Calculated properties

Crystal & Space group & Method & Density of states within about 0.4 eV of the Fermi energy [states/eV per atom] \\
\hline
Ta2Rh2In & I4/mmm & DFT (LDA) & 0.678 \\